First-principles data

Compound, System, Theory, Remark, Result
amorphous In-Zn oxide (In:Zn = 2:1), "In atom (bonded to 5 O; 3.89 Å from the defect) at interstitial H (charge -1; as H on metal; nearest metals In at 1.9 Å, In at 2.0 Å, Zn at 2.9 Å, In at 3.1 Å and In at 3.1 Å)", r2SCAN meta-GGA, "such values missed their lab check, which had only other elements; a learned potential made the glass; usually not the lowest form at this charge", ¹¹⁵In quadrupolar coupling constant C_Q 240 MHz; η (EFG) 0.49
amorphous indium zinc oxide with an atomic In:Zn ratio of 1:2, "In atom (neighbours O at 2.10, 2.10, 2.12, 2.23 and 2.24 Å; nearest metal Zn at 2.98 Å; 2.97 Å from the defect) at an O vacancy (charge +2; the missing O was bonded to 2 In and 2 Zn; nearest metals Zn at 2.2 Å, Zn at 2.7 Å, In at 2.8 Å, In at 3.0 Å and Zn at 3.1 Å)", HSE06 on r2SCAN geometries, "such values missed their lab check, which had only other elements; a learned potential made the glass", ¹¹⁵In quadrupolar coupling constant C_Q 332 MHz; η (EFG) 0.66
amorphous In-Ga-Zn oxide (In:Ga:Zn = 2:1:2), "In atom (bonded to 5 O and 1 H; to 5 O without the defect; 2.00 Å from the defect) at an O vacancy holding two H (charge 0; as two H on metals; the missing O was bonded to 1 In, 1 Ga and 1 Zn; nearest metals Ga at 1.7 Å, Zn at 2.1 Å, In at 2.2 Å, Zn at 3.4 Å and Ga at 3.5 Å)", r2SCAN meta-GGA, "such values missed their lab check, which had only other elements; a learned potential made the glass", ¹¹⁵In quadrupolar coupling constant C_Q 161 MHz; η (EFG) 0.42
amorphous indium gallium oxide with an atomic In:Ga ratio of 1:1, "In atom (neighbours O at 2.09, 2.12, 2.19 and 2.21 Å; H at 1.86 Å; nearest metal In at 3.33 Å; 1.86 Å from the defect) at an O vacancy holding one H (charge -1; as H on metal; the missing O was bonded to 4 In; nearest metals In at 2.0 Å, In at 2.1 Å, In at 2.3 Å, In at 2.4 Å and In at 3.8 Å)", r2SCAN meta-GGA, "such values missed their lab check, which had only other elements; a learned potential made the glass; it may ionize in a larger cell; metals trap two of the electrons, and in HSE06 such forms are almost never as stable as charge +1", ¹¹⁵In quadrupolar coupling constant C_Q 183 MHz; η (EFG) 0.38
a-In–Ga–Zn–O with cation ratio In:Ga:Zn = 1:4:1, "In atom (bonded to 6 O at 2.03 to 2.41 Å), non-defective cell, melt-quench realization 4", LAK on r2SCAN geometries, "such values missed their lab check, which had only other elements; a learned potential made the glass", ¹¹⁵In quadrupolar coupling constant C_Q -250 MHz
amorphous indium zinc oxide with an atomic In:Zn ratio of 1:3, "In atom (bonded to 5 O; 3.21 Å from the defect) at an O vacancy with one H 2.4 Å away (charge -1; as H on metal; the missing O was bonded to 1 In and 3 Zn; the metals nearest to the vacant site are In at 1.7 Å, Zn at 1.8 Å, Zn at 2.0 Å, Zn at 2.3 Å and In at 3.3 Å)", HSE06 on r2SCAN geometries, "such values missed their lab check, which had only other elements; a learned potential made the glass; it may ionize in a larger cell; metals trap two of the electrons, and in HSE06 such forms are almost never as stable as charge +1", ¹¹⁵In quadrupolar coupling constant C_Q 111 MHz
a-In–Ga–Zn–O with cation ratio In:Ga:Zn = 3:1:1, "In atom (bonded to 5 O and 1 H; to 5 O without the defect; 2.40 Å from the defect) at an O vacancy holding one H (charge -1; as H on metal; the missing O was bonded to 4 In; nearest metals In at 2.1 Å, In at 2.1 Å, In at 2.5 Å, In at 2.6 Å and In at 2.8 Å)", r2SCAN meta-GGA, "such values missed their lab check, which had only other elements; a learned potential made the glass; it may ionize in a larger cell; metals trap two of the electrons, and in HSE06 such forms are almost never as stable as charge +1", ¹¹⁵In quadrupolar coupling constant C_Q -248 MHz; η (EFG) 0.74
a-In–Ga–Zn–O with cation ratio In:Ga:Zn = 2:1:1, "In atom (bonded to 5 O; to 6 O without the defect; 2.42 Å from the defect) at an O vacancy (charge +2; the missing O was bonded to 3 In and 1 Zn; nearest metals In at 2.2 Å, In at 2.4 Å, In at 2.4 Å, Zn at 2.9 Å and Ga at 3.5 Å)", LAK on r2SCAN geometries, "such values missed their lab check, which had only other elements; a learned potential made the glass; includes a lasting rearrangement of the glass", ¹¹⁵In quadrupolar coupling constant C_Q 273 MHz
amorphous In-Zn oxide (In:Zn = 1:1), "In atom (bonded to 5 O; 3.79 Å from the defect) at interstitial H (charge -1; as H on metal; nearest metals Zn at 1.6 Å, In at 2.0 Å, Zn at 2.4 Å, Zn at 2.7 Å and Zn at 3.1 Å)", HSE06 on r2SCAN geometries, "such values missed their lab check, which had only other elements; a learned potential made the glass; usually not the lowest form at this charge; includes a lasting rearrangement of the glass", ¹¹⁵In quadrupolar coupling constant C_Q 188 MHz
amorphous indium gallium oxide with an atomic In:Ga ratio of 2:1, "In atom (with a share of the trapped electrons; neighbours O at 2.10, 2.15, 2.24 and 2.41 Å; nearest metal In at 2.81 Å; 2.6 Å from the defect) at interstitial H (charge -1; as a hydroxyl; nearest metals Ga at 2.4 Å, In at 2.5 Å, In at 2.6 Å, In at 2.6 Å and In at 2.9 Å)", LAK on r2SCAN geometries, "such values missed their lab check, which had only other elements; a learned potential made the glass; it may ionize in a larger cell; metals trap two of the electrons, and in HSE06 such forms are almost never as stable as charge +1", ¹¹⁵In quadrupolar coupling constant C_Q -334 MHz; η (EFG) 0.60
a-In–Ga–Zn–O with cation ratio In:Ga:Zn = 2:3:1, "In atom (bonded to 5 O; 2.59 Å from the defect) at interstitial H (charge -1; as a hydroxyl; nearest metals In at 2.6 Å, Ga at 2.6 Å, In at 2.7 Å, Ga at 2.8 Å and In at 2.8 Å)", LAK on r2SCAN geometries, "such values missed their lab check, which had only other elements; a learned potential made the glass; metals trap two of the electrons, and in HSE06 such forms are almost never as stable as charge +1; includes a lasting rearrangement of the glass", ¹¹⁵In quadrupolar coupling constant C_Q 378 MHz
amorphous indium zinc oxide with an atomic In:Zn ratio of 5:1, "In atom (with a share of the trapped electrons; neighbours O at 2.06, 2.08, 2.19 and 2.52 Å; nearest metal In at 2.77 Å; 2.0 Å from the defect) at an O vacancy holding one H (charge -1; as H on metal; the missing O was bonded to 4 In; nearest metals In at 1.9 Å, In at 2.0 Å, In at 2.3 Å, In at 2.9 Å and Zn at 3.7 Å)", HSE06 on r2SCAN geometries, "such values missed their lab check, which had only other elements; a learned potential made the glass; it may ionize in a larger cell; metals trap two of the electrons, and in HSE06 such forms are almost never as stable as charge +1", ¹¹⁵In quadrupolar coupling constant C_Q -241 MHz; η (EFG) 0.86
amorphous indium gallium oxide with an atomic In:Ga ratio of 1:2, "In atom (bonded to 5 O; 3.62 Å from the defect) at an O vacancy holding one H (charge +1; as H on metal; the missing O was bonded to 3 In and 1 Ga; nearest metals Ga at 1.9 Å, In at 2.1 Å, In at 2.3 Å, In at 2.7 Å and In at 3.6 Å)", r2SCAN meta-GGA, "such values missed their lab check, which had only other elements; a learned potential made the glass", ¹¹⁵In quadrupolar coupling constant C_Q 196 MHz; η (EFG) 0.61
amorphous indium gallium oxide with an atomic In:Ga ratio of 3:1, "In atom (bonded to 5 O at 2.09 to 2.23 Å), non-defective cell, melt-quench realization 6", r2SCAN with semicore states, "such values missed their lab check, which had only other elements; a learned potential made the glass", ¹¹⁵In quadrupolar coupling constant C_Q 191 MHz
amorphous In2O3, "In atom (bonded to 5 O at 2.00 to 2.26 Å), defect-free, quenched sample 6", r2SCAN with semicore states, "such values missed their lab check, which had only other elements; a learned potential made the glass", ¹¹⁵In quadrupolar coupling constant C_Q 234 MHz
InGaZnO4 in a low-density amorphous state at 4.75 g/cm³, "In atom (bonded to 5 O; 2.63 Å from the defect) at an O vacancy (charge +2; the missing O was bonded to 1 In, 1 Ga and 2 Zn; nearest metals Zn at 1.9 Å, Ga at 2.2 Å, In at 2.6 Å, Zn at 2.7 Å and Zn at 3.0 Å)", r2SCAN meta-GGA, "such values missed their lab check, which had only other elements; a learned potential made the glass; includes a lasting rearrangement of the glass", ¹¹⁵In quadrupolar coupling constant C_Q 241 MHz; η (EFG) 0.32
amorphous In-Zn oxide (In:Zn = 1:5), "In atom (bonded to 5 O at 2.09 to 2.25 Å), defect-free, quenched sample 3", r2SCAN with semicore states, "such values missed their lab check, which had only other elements; a learned potential made the glass; the sign means little, as η is near 1", ¹¹⁵In quadrupolar coupling constant C_Q 268 MHz
amorphous In-Ga-Zn oxide (In:Ga:Zn = 3:2:1), "In atom (bonded to 5 O; to 6 O without the defect; 2.19 Å from the defect) at an O vacancy with one H 2.8 Å away (charge -1; as H on metal; the missing O was bonded to 4 In; the metals nearest to the vacant site are In at 1.7 Å, In at 2.0 Å, In at 2.2 Å, In at 2.4 Å and Ga at 3.4 Å)", r2SCAN meta-GGA, "such values missed their lab check, which had only other elements; a learned potential made the glass; it may ionize in a larger cell; metals trap two of the electrons, and in HSE06 such forms are almost never as stable as charge +1", ¹¹⁵In quadrupolar coupling constant C_Q 327 MHz; η (EFG) 0.51
a-In–Ga–Zn–O with cation ratio In:Ga:Zn = 10:1:1, "In atom (bonded to 6 O at 2.10 to 2.44 Å), non-defective cell, melt-quench realization 7", LAK on r2SCAN geometries, "such values missed their lab check, which had only other elements; a learned potential made the glass; the sign means little, as η is near 1", ¹¹⁵In quadrupolar coupling constant C_Q 137 MHz
amorphous In-Ga-Zn oxide (In:Ga:Zn = 2:1:3), "In atom (with a share of the trapped electrons; neighbours O at 2.08, 2.22, 2.26, 2.45 and 2.46 Å; nearest metal Zn at 2.58 Å; 4.91 Å from the defect) at interstitial H (charge -1; as a hydroxyl; nearest metals Zn at 2.4 Å, Ga at 2.4 Å, Zn at 2.4 Å, Zn at 2.7 Å and Ga at 3.1 Å)", r2SCAN meta-GGA, "such values missed their lab check, which had only other elements; a learned potential made the glass; it may ionize in a larger cell; metals trap two of the electrons, and in HSE06 such forms are almost never as stable as charge +1", ¹¹⁵In quadrupolar coupling constant C_Q -415 MHz; η (EFG) 0.82
a-In–Ga–Zn–O with cation ratio In:Ga:Zn = 4:1:1, "In atom (neighbours O at 2.12, 2.16, 2.19, 2.20 and 2.21 Å; H at 1.80 Å; nearest metal In at 2.96 Å; 1.8 Å from the defect) at an O vacancy holding two H (charge 0; as two H on metals; the missing O was bonded to 4 In; nearest metals In at 2.1 Å, In at 2.2 Å, In at 2.3 Å, In at 2.4 Å and Ga at 3.2 Å)", LAK on r2SCAN geometries, "such values missed their lab check, which had only other elements; a learned potential made the glass", ¹¹⁵In quadrupolar coupling constant C_Q -179 MHz; η (EFG) 0.30
amorphous In-Ga-Zn oxide (In:Ga:Zn = 1:2:1), "In atom (neighbours O at 2.08, 2.16, 2.21, 2.25 and 2.33 Å; nearest metal Zn at 2.99 Å; 2.83 Å from the defect) at interstitial H (charge +1; as a hydroxyl; nearest metals Ga at 2.5 Å, Zn at 2.5 Å, Zn at 2.6 Å, In at 2.8 Å and Ga at 3.0 Å)", HSE06 on r2SCAN geometries, "such values missed their lab check, which had only other elements; a learned potential made the glass", ¹¹⁵In quadrupolar coupling constant C_Q -244 MHz; η (EFG) 0.19
a-In–Ga–Zn–O with cation ratio In:Ga:Zn = 5:1:6, "In atom (bonded to 7 O at 2.20 to 2.52 Å), non-defective cell, melt-quench realization 7", r2SCAN with semicore states, "such values missed their lab check, which had only other elements; a learned potential made the glass", ¹¹⁵In quadrupolar coupling constant C_Q 152 MHz